Simulation summary

| Crystal | Case | Method | Remark | M_tot per cell [Bohr magnetons] | Largest single-site spin moment (m_max) [Bohr magnetons] |
|---|---|---|---|---|---|
| tetragonal zircon BiVO4 | Ag replacing vanadium (Ag_{V}), 1 out of 6 | GGA-PBEsol | doubtful: the moment doesn't fit the electron count, so bands are partly filled on this k-mesh | 1.111 | 0.263 |